ScAlGaN3 (P3m1)
functional: SCAN
mean electron mass: 0.50 electron masses

spinel magnesium thioaluminate
functional: PBEsol
mean electron mass: 0.39 electron masses

InAl3As4 (R3m)
functional: PBEsol
mean electron mass: 0.08 electron masses

sphalerite-type cadmium telluride, (001) in-plane biaxial strain of -1.2%
functional: PBE
mean electron mass: 0.05 electron masses
experiment: unstrained CdTe (F-43m): electron mass = 0.11 m_e (density-of-states)

beta-silicon carbide, (001) in-plane biaxial strain of -3.6%
functional: PBEsol+D3(BJ)
mean electron mass: 0.28 electron masses
experiment: unstrained SiC (zincblende, F-43m): electron mass = 0.31 m_e

Y2O3 (yttria) (P-3m1), lattice parameters set to La2O3 values
functional: PBE
mean electron mass: 0.38 electron masses

cubic indium phosphide (F-43m), uniaxial strain ∥ [001]: -2.25%, transverse dimensions constant
functional: PBE
mean electron mass: 0.06 electron masses
experiment: unstrained InP (zincblende, F-43m): electron mass = 0.0765 m_e

CaCSe3 (R-3c)
functional: PBE
mean electron mass: 0.80 electron masses

HfSiC2 (P3m1)
functional: PBE
mean electron mass: 0.37 electron masses

ScAlN2 (R-3m), (0001) in-plane biaxial strain of +1.6%
functional: WC
mean electron mass: 0.36 electron masses

ScInN2 (P-4m2)
functional: PBEsol
mean electron mass: 0.27 electron masses

Na2LiY3S6 (C2/m)
functional: PBEsol
remark: doubtful
mean electron mass: 0.50 electron masses